{"compound": "a-SiBCN containing 8 at.% H (Si28B24N54C8H10 cell)", "system": "one CH4 molecule, one cell's permeation bottleneck, inside a 8 Si/3 B/11 N ring, center 1.61 Å from the nearest original glass atom position, tightest contact 1.89 Å from H to H", "method": "rev-vdW-DF2 on r²SCAN+rVV10 geometries", "remark": "not checked against measurements; the glass is a bond-switching model; for the intact gas, which may also react with the glass; counted from a lower form of the glass", "migration barrier from the lowest-energy site to the highest saddle point on the most favorable path through the glass [eV]": 2.40}